DFT results

Formula; Case; Functional; Remark; Change in standard Gibbs free energy at 25 °C [kJ/mol]
aqueous conversion of [Zn(C2H2N3)(H2O)5]⁺ (octahedral, singlet, ligand bound by 1 ring N) to [Zn(C2H2N3)(H2O)4]⁺ (trigonal bipyramidal, singlet, ligand bound by 1 ring N); "balanced by liquid water; ligand, in any protonation state: 1,2,3-triazole"; LC-ωPBE-D3(BJ)/SMD//B3LYP-D4 with no outer waters; not checked against measurements; -3.4
aqueous conversion of [In(C2H4NO2)(H2O)4]²⁺ (octahedral, singlet, ligand bound by 1 amine N and 1 carboxyl O) to [In(C2H5NO2)(OH)(H2O)4]²⁺ (octahedral, singlet, ligand bound by 1 carboxyl O, protonated at amine N); "balanced by liquid water; ligand, in any protonation state: glycinate"; ωB97M-V/SMD//B3LYP-D4 with no outer waters; not checked against measurements; 16.0
aqueous conversion of [Ag(C3H4N2)(H2O)2]⁺ (trigonal planar, singlet, ligand bound by 1 ring N, protonated at ring N) to [Ag(C3H4N2)(H2O)2]⁺ (T-shaped, singlet, ligand bound by 1 ring N, protonated at ring N); ligand, in any protonation state: pyrazole; ωB97M-V/SMD//B3LYP-D4 with 12 explicit outer waters and a learned potential's vibrations; "not checked against measurements; unsure by about 10 kJ/mol"; 17.0
the aqueous conversion of [Co(OH)4(H2O)2]⁻ (octahedral, singlet) to [Co(OH)4(H2O)]⁻ (trigonal bipyramidal, quintet); balanced by liquid water; ωB97M-V/SMD//B3LYP-D4 with 12 explicit outer waters and a learned potential's vibrations; "not checked against measurements; unsure by about 10 kJ/mol"; 19.0
aqueous conversion of [Si(C4H4O5)(OH)3]⁻ (trigonal bipyramidal, singlet, ligand bound by 1 alcohol O and 1 carboxyl O, protonated at carboxyl O) to [Si(C4H3O5)(OH)2]⁻ (square pyramidal, singlet, ligand bound by 1 alcohol O and 2 carboxyl O); "balanced by liquid water; ligand, in any protonation state: L-malate"; LC-ωPBE-D3(BJ)/SMD//B3LYP-D4 with no outer waters; not checked against measurements; 17.1
the aqueous conversion of [ZrF(OH)(H2O)6]²⁺ (dodecahedral, singlet) to [ZrF(OH)(H2O)5]²⁺ (pentagonal bipyramidal, singlet); balanced by liquid water; LC-ωPBE-D3(BJ)/SMD//B3LYP-D4 with no outer waters; not checked against measurements; -15.2
aqueous conversion of [RuO(HO2)2(O2)(H2O)] (trigonal bipyramidal, triplet, ligand bound by 3 O, protonated at O ×2) to [RuO(HO2)2(O2)(H2O)2] (octahedral, triplet, ligand bound by 3 O, protonated at O ×2); "balanced by liquid water; ligand, in any protonation state: peroxide"; PBE0-D3(BJ)/SMD//B3LYP-D4 with no outer waters; "not checked against measurements; a ligand is largely a radical, so the oxidation state is only formal"; 17.6
aqueous conversion of [Hf(C3H2O4)(H2O)6]²⁺ (square antiprismatic, singlet, ligand bound by 2 carboxyl O) to [Hf(C3H3O4)(OH)(H2O)4]²⁺ (pentagonal bipyramidal, singlet, ligand bound by 2 carboxyl O, protonated at carboxyl O); "balanced by liquid water; ligand, in any protonation state: malonate"; LC-ωPBE-D3(BJ)/SMD//B3LYP-D4 with no outer waters; not checked against measurements; 3.9